Calculated properties

Q: What does PBEsol give for Sr4Rh3P (space group Pmm2)?
A: The elastic Debye temperature θD is 218.5 K.

Task: estimate the PBEsol result for Cd2Mg4S3Se3 (space group P3m1).
Answer: elastic Debye temperature θD 241.9 K

Task: estimate the r2SCAN result for orthorhombic calcium zirconium trioxide.
Answer: elastic Debye temperature θD 636.3 K

Q: What does r2SCAN give for K2HgCl4 (space group C2/m)?
A: The elastic Debye temperature θD is 170.9 K.

Task: estimate the PBEsol result for Pd2Bi (space group Cmc21).
Answer: elastic Debye temperature θD 196.9 K

Q: What does HISS give for Al2TaC2 (space group Immm)?
A: The elastic Debye temperature θD is 560.9 K.

Q: What does PBEsol give for NbAu2 (space group P6/mmm)?
A: The elastic Debye temperature θD is 280.8 K.

Task: estimate the HSE06 result for Ti2GaN (space group R-3m).
Answer: elastic Debye temperature θD 627.4 K